{"compound": "HCOOH adsorbed on the W(110) surface", "method": "rev-vdW-DF2", "shortest O-W distance (adsorbate O, surface W) [Å]": 2.13, "shortest C-W distance (adsorbate C, surface W) [Å]": 2.20, "longest O-C bond length in the adsorbate [Å]": 1.47, "r(C–H) within the adsorbate [Å]": 1.10, "r(O–H) within the adsorbate [Å]": 0.98}